DFT results

Q: What does PBEsol ΔSCF on r²SCAN+rVV10 geometries give for a surface Al atom (bonded to 3 O, and to F of the adsorbate; 0.3 Å above the adsorbate-free surface's top heavy atom) beside reacted WF6 (split into F4W (on Al and O) and 2 × F (on Al)) on bare α-Al2O3(0001) (coverage 0.73 per nm²) (remark: its lab check passed, but had no case like this; other products may be lower)?
A: The ΔBE(Al 2p3/2) vs. the substrate peak is 0.58 eV.